Calculated properties

Calculations on CoFeNiO₄ (space group Imma) with r²SCAN+rVV10 yield a largest spin moment on one atom of 3.784 μB.
Calculations on Cs₂AgPbBr₅Cl (space group I4mm) with rev-vdW-DF2 (remark: doubtful: it includes the strain energy of another functional's geometry) yield an energy of mixing from Cs2AgPbCl6 and Cs2AgPbBr6 in the I4/m structure of 2.361 meV/atom.